According to DFT (PBE), the Cu-Co-Ni compound Cu<sub>2</sub>CoNi in P2/m has a mean distance from the Cu site to its 14 nearest neighbours of 2.631 Å.